harmonic transition-state theory on r²SCAN+rVV10//rev-vdW-DF2 gives the splitting of surface-bound N2H4 into 2 surface-bound NH2 fragments on the (321) face of molybdenum already carrying 2.7 CH2CHCH2 per square nanometer (surface cell area 1.11 nm²) (remark: the same calculation in rev-vdW-DF2 missed its lab check on clean surfaces' barriers; any barrier to entering the layer is left out) a log10 of the reaction probability per collision from the gas (300 °C, if the layer doesn't block it) of 0.0.

harmonic transition-state theory on r²SCAN+rVV10//rev-vdW-DF2 gives the reaction Rh(EtCp)(CO)2* → Rh(CO)2* + (EtCp)* on Rh(111) precovered with 7.6 CO per nm² (surface cell area 1.57 nm²) (remark: the same calculation in rev-vdW-DF2 missed its lab check on clean surfaces' barriers; the energy of spin polarization is rev-vdW-DF2's; any barrier to entering the layer is left out; only an estimate, as no saddle converged; the slab's lower magnetic state isn't used; may be too fast, as any rise to the separated fragments isn't counted) a log10 of the reaction probability per collision from the gas (300 °C, if the layer doesn't block it) of -1.5.